| formula | symmetry | case | theory | remark | defect formation enthalpy ΔH_f [eV] |
|---|---|---|---|---|---|
| Zn8S3Te5 | Pm, #6 | neutral V_Zn (site 5 of 8), 32-site supercell, all Δμ = 0 relative to the elemental phases | DFT (PBEsol) | - | 1.92 |
| CaMnIn5 | P4/mmm, #123 | neutral V_Ca, 28-site supercell, all Δμ = 0 relative to the elemental phases | DFT (PBEsol) | - | 2.09 |
| GeSi5 | R3, #146 | neutral H_i, supercell of 48 atoms, under silicon-rich conditions | MACE-MPA-0 (machine-learned potential) | - | 0.97 |
| Cs2AgPbCl6 | I4/m, #87 | neutral V_Pb, 40-site supercell, all Δμ = 0 relative to the elemental phases | DFT-LDA | doubtful: it includes the strain energy of another functional's geometry | 3.73 |
| Fe6AlSn | P4/mmm, #123 | neutral B_i, 32-site supercell, all Δμ = 0 relative to the elemental phases | PET-OMat-S (machine-learned potential) | - | 0.24 |
| PtPd9Ag2 | P4/mmm, #123 | neutral Ag_Pd (site 4 of 4), 24-site supercell, all Δμ = 0 relative to the elemental phases | DFT (r2SCAN) | - | -0.07 |
| HfV6P4 | P-6m2, #187 | neutral Vac_V (11-fold site), 33-site supercell, all Δμ = 0 relative to the elemental phases | r²SCAN+SOC | doubtful: it includes the strain energy of another functional's geometry | 2.53 |
| Hf4NiAl | P4/mcc, #124 | neutral V_Hf, 24-site supercell, all Δμ = 0 relative to the elemental phases | mBEEF | doubtful: it includes the strain energy of another functional's geometry | 2.62 |